DFT results

Se₃Te₂ [No. 9], (001) in-plane biaxial strain of +2.4% | rev-vdW-DF2 | electron effective mass: 0.41 electron masses
Cu4Si [I4/m], +1% uniaxial strain along [110] | rVV10 | calculated band gap: 0.0 eV
MnCuS₂ [No. 194] | MACE-MPA-0 (machine-learned potential) (remark: without LO-TO splitting) | highest zone-center phonon: 400 cm⁻¹
Zr2PdAu3Al2 [P3m1] | HSEsol | density of states within about 0.2 eV of the Fermi level: 0.340 states/eV per atom
Zn₂Au₂Sr₃As₄ [No. 164] | PET-MAD-S 1.6 (machine-learned potential) (remark: without LO-TO splitting) | highest zone-center phonon: 200 cm⁻¹
SnAgAu₂ [No. 160] | HSE12+SOC | volume: 21 Å³ per atom
Cd₄GeSiO₈ [No. 10] | evGW0@r2SCAN | calculated smallest direct gap: 2.277 eV
Cd₃Be₃SeTe₅ [No. 156] | DFT (PBEsol) | elastic Debye temperature: 217.9 K
cubic cesium manganese trichloride, (001) in-plane biaxial strain of -1.5% | DFT (PBEsol) | largest spin moment on one atom: 4.291 μB | magnetocrystalline anisotropy (positive for an easy axis): 0.003 meV/atom | magnetocrystalline anisotropy per volume (positive for an easy axis): 0.017 MJ/m³ | orbital moment of the most magnetic element: 0.005 μB | energy relative to the unstrained cell: 2.837 meV/atom | mean in-plane stress, positive in tension: -1.155 GPa
CdZn₂Ca₃S₃Se₃ [No. 8] | MACE-MPA-0 (machine-learned potential) | shear modulus (Hill average): 12.51 GPa | Young's modulus (Hill average): 33.79 GPa | Poisson's ratio (Hill average): 0.351 | longitudinal speed of sound in a polycrystal: 3.913 km/s | transverse speed of sound in a polycrystal: 1.875 km/s | elastic Debye temperature: 209.0 K
AlIn₄N₅ [No. 8], (001) in-plane biaxial strain of -0.5% | DFT (r2SCAN) | lattice constant a: 11.37 Å | lattice constant b: 3.414 Å | lattice constant c: 8.462 Å | density: 6.429 g/cm³ | mean distance to the nearest neighbour: 2.050 Å | shortest distance from In to its first shell of neighbours: 2.143 Å
Sc4ZrN5 [I4/m], +1% biaxial strain in the (100) plane | hybrid DFT (HSE06) | calculated band gap: 0.0 eV
InYOSe₂ [No. 129] | DFT (r2SCAN) | lattice constant a: 3.968 Å | lattice constant c: 13.49 Å | density: 5.903 g/cm³ | mean distance to the nearest neighbour: 2.460 Å
TaPd2 [Immm] | hybrid DFT (HSE06) | density of states within about 0.2 eV of the Fermi level: 0.455 states/eV per atom | mean Fermi velocity: 6.085 10⁵ m/s
Mo₂VC₂ [No. 166] | SevenNet-l3i5 (machine-learned potential) | shear modulus (Hill average): 86.14 GPa | Young's modulus (Hill average): 233.2 GPa | elastic constant C11: 371.0 GPa | elastic constant C12: 186.2 GPa | elastic constant C13: 220.8 GPa | elastic constant C33: 404.8 GPa
SnMgAs₂O₈ [No. 12] | DD-PBE0 | calculated smallest direct gap: 4.876 eV
In₂Ni₃PtZr₂ [No. 115] | vdW-DF3-opt1 | volume: 16 Å³ per atom
Ru2Mn [P-3m1], on the lattice of Fe2Mn | PBEsol+DMFT | largest lasting moment of a d shell in the paramagnet: 1.493 μB | largest instantaneous moment of a d shell: 2.375 μB | mass enhancement of the quasiparticles: 2.573
InZn₂La [No. 51] | DFT (r2SCAN) | density of states within about 0.2 eV of the Fermi level: 0.353 states/eV per atom | energy relative to the Cmcm structure: 35.79 meV/atom
Ni₂IrW [No. 139] | PET-OMat-S (machine-learned potential) | shear modulus (Hill average): 113.3 GPa | Young's modulus (Hill average): 297.6 GPa | elastic constant C11: 387.7 GPa | elastic constant C12: 247.4 GPa | elastic constant C13: 194.1 GPa | elastic constant C33: 355.2 GPa
YZrNO2 [I212121], at 12 GPa | DFT (PBEsol) | volume: 12 Å³ per atom
Al₆Rh₂IrCo₂Ru [No. 42] | DFT (PBEsol) | formation energy: -0.8 eV per atom
SbSO [No. 139] | LDA+SOC | calculated band gap: 0.0 eV
TiSn₂HfS₈ [No. 12] | DFT (r2SCAN) | calculated band gap: 0.5 eV